[r²SCAN+rVV10] K2U2ZrSe6 (space group C2/m): Vzz at the K nucleus = -1.34 ×10²¹ V/m², EFG asymmetry parameter η at the K site = 0.12, K quadrupolar coupling constant CQ (absolute value) = 1.95 MHz, highest pure quadrupole resonance frequency of potassium = 0.978 MHz
[r²SCAN+rVV10 shifted to the HSE06 gap] C15H9F5N2O (space group P-1): refractive index n for 589 nm light polarised at 31° to the c axis = 1.51, refractive index for 589 nm light polarised at an angle of 29° to the b-axis = 1.90, n(589 nm) at 45° from the a axis = 2.91